First-principles data

We ran PET-OMat-S (machine-learned potential) on LiYbMn2P2 (space group P-3m1) (remark: not the ground state) and found that its single-crystal elastic constant C44 is 79.71 GPa, its Hill-averaged Poisson ratio is 0.222, its polycrystalline longitudinal sound velocity is 5.137 km s⁻¹, its speed of sound (shear waves, polycrystal) is 3.071 km s⁻¹ and its θ_D from elastic constants is 421.9 K.